Computed values

hexagonal CuI(11-20)/tetragonal NbO2(101) junction
functional: r²SCAN+rVV10
work of separation: 0.489 J/m²
shortest distance across: 1.95 Å
interface dipole: -0.0649 eV

orthorhombic ZrPtGe(100)/cubic LaMg(100) junction, lattice match 2
functional: r²SCAN+rVV10
work of separation: 3.20 J/m²
shortest distance across: 2.93 Å
contact potential: 2.56 eV

full-Heusler Co2FeGa(110)/CaF2-type NiSi2(110) junction
functional: r²SCAN+rVV10
work of separation: 4.14 J/m²
shortest distance across: 2.26 Å
contact potential: 0.0711 eV

P63/mmc WS2(0001) on Cm ScAl3N4(010) [wurtzite (11-20)]
functional: r²SCAN+rVV10
work of separation: 0.421 J/m²
shortest distance across: 2.94 Å
interface dipole: 0.118 eV

Fm-3m NiSi2(110) on Pnma PtSi(100)
functional: r²SCAN+rVV10
work of separation: 2.33 J/m²
shortest distance across: 2.24 Å
contact potential: -0.298 eV

Cu(111) on CaO(001) (rock salt structure)
functional: r²SCAN+rVV10
remark: this method failed a lab check: a work of adhesion's change between two substrates
work of separation: 0.850 J/m²
work of adhesion (at most twice the metal's surface energy): 0.845 J/m²
contact angle: 123 degrees

Pm-3m VIr3(100) on Pm-3m YZn(100)
functional: r²SCAN+rVV10
work of separation: 4.65 J/m²
shortest distance across: 2.46 Å
contact potential: 0.882 eV

body-centered cubic Ag3PO4(100)/tetragonal Sr3Ti2O7(001) junction
functional: r²SCAN+rVV10
work of separation: 1.01 J/m²
shortest distance across: 2.06 Å
interface dipole: 1.52 eV

cubic BaO(100)/tetragonal PtS(110) junction
functional: r²SCAN+rVV10
work of separation: 0.868 J/m²
shortest distance across: 1.99 Å
interface dipole: -2.70 eV

GaSe(0001) (P6_3/mmc)/tetragonal ZnSiAs2(110) junction
functional: r²SCAN+rVV10
work of separation: 0.205 J/m²
shortest distance across: 3.58 Å
interface dipole: -0.0453 eV

trigonal SrMg2Bi2(0001)/orthorhombic CaBr2(110) junction
functional: r²SCAN+rVV10
work of separation: 0.261 J/m²
shortest distance across: 2.70 Å
interface dipole: 0.283 eV

hexagonal Ti(10-10)/tetragonal BaZrN2(001) junction
functional: r²SCAN+rVV10
remark: this method failed a lab check: work of separation
work of separation: 2.05 J/m²

face-centered cubic Al(100)/hexagonal GaN(10-10) junction
functional: r²SCAN+rVV10
remark: this method failed a lab check: work of separation
work of separation: 2.08 J/m²

P21/c La2Si2O7(011) on R-3c LaAlO3(10-14)
functional: r²SCAN+rVV10
work of separation: 0.919 J/m²
shortest distance across: 2.31 Å
interface dipole: -1.77 eV

orthorhombic BaCO3(001)/monoclinic BiVO4(11-1) junction
functional: r²SCAN+rVV10
work of separation: 0.800 J/m²
shortest distance across: 2.64 Å
interface dipole: -1.74 eV

C2/m TiO(001) on P63/mmc Ru(0001)
functional: r²SCAN+rVV10
work of separation: 3.38 J/m²
shortest distance across: 2.31 Å
contact potential: -2.22 eV